Compound & Symmetry & Case & Functional & Remark & Result \\
\hline
Co$_{2}$AlSi$_{2}$ & P$\bar{3}$m1, trigonal & Ag$_{Co}$ defect, site fraction 1/12 & GGA-PBEsol & - & electronic density of states near the Fermi level (within about 0.4 eV) 0.271 states/eV per atom \\
Ca2AlF8 & - & (100) film, about 13 Å thick (on the ordered crystal's own axes), with Ba for the outermost Ca & HISS & - & WF 7.88 eV \\
Sn$_{2}$Ge$_{7}$C$_{3}$ & Cm, monoclinic & P$_{C}$ defect (site 2 of 3), site fraction 1/9 & r²SCAN & - & a 16.41 Å; b-axis lattice constant 3.806 Å; c lattice constant 7.502 Å; average of the 4 shortest interatomic distances from the doping site 2.426 Å; relative change in volume per atom 3.064 % \\
Si$_{2}$CGe & Pmc2$_{1}$, orthorhombic & - & r2SCAN+SOC & - & electronic density of states near the Fermi level (within about 0.4 eV) 0.068 states/eV per atom \\
Mo2CoNiSi2 & R3m & (11-20) surface, 5.8 Å film & r²SCAN & - & surface energy per unit area 2.00 J/m² \\
TiTa2Mo & Immm & (010) surface, 6.9 Å film & MS-B86bl & doubtful: it includes the strain energy of another functional's geometry & surface energy per unit area 2.42 J/m² \\
NbWV2O8 & Cm & F substituting for O (site 4 of 8), 1 in 24 & r2SCAN+rVV10 & doubtful: it includes the strain energy of another functional's geometry & substitution energy E$_{sub}$ 0.21 eV \\
(101) Y$_{3}$ScAg$_{2}$ surface & P4/mmm, tetragonal & 13.6 Å thick layer & LDA & - & electronic density of states near the Fermi level (within about 0.2 eV) 1.280 states/eV per atom \\
YLuZn2P2O2 & P2/m & - & MACE-MPA-0+D3(BJ) (machine-learned potential) & - & cell volume per atom 16.0 Å³ per atom \\
YRhPdZn & F-43m & - & r2SCAN+D3(BJ)-ATM & - & cell volume per atom 16.8 Å³ per atom \\
Co$_{6}$CuAg & Pmm2, orthorhombic & - & r²SCAN & - & total magnetic moment per atom 1.42 μB/atom \\
CsC2N2I3 & Pmmn & P substituting for N, 1 in 8 & HSE & doubtful: it includes the strain energy of another functional's geometry & substitution energy E$_{sub}$ 1.59 eV \\
Zr$_{5}$S$_{8}$ & R$\bar{3}$m, rhombohedral & Cl$_{S}$ defect (4-fold site), site fraction 1/32 & BEEF-vdW & doubtful: it includes the strain energy of another functional's geometry & substitution energy E$_{sub}$ 0.07 eV \\
A15 V$_{3}$Pd & Pm$\bar{3}$n, cubic & In$_{V}$ defect, site fraction 1/24 & r2SCAN+rVV10 & - & electronic density of states near the Fermi level (within about 0.4 eV) 1.138 states/eV per atom \\
(010) AgCu$_{3}$Au$_{4}$Sn$_{4}$ surface & C2/m, monoclinic & 19.6 Å thick layer & GGA-PBEsol & - & surface energy per unit area 0.86 J/m² \\
NbW$_{2}$MoS$_{8}$ & Pmm2, orthorhombic & Bi$_{W}$ defect (site 2 of 2), site fraction 1/4 & LDA & - & electronic density of states near the Fermi level (within about 0.4 eV) 0.423 states/eV per atom \\